r2SCAN predicts that Tl3In3WO12(0001) surface in R3 has a surface energy γ of 0.6 J/m^2.
r2SCAN predicts that LiIn7Ge7O24(SO4) in P1 (non-spin-polarized) has an atomic volume of 13 Å3/atom.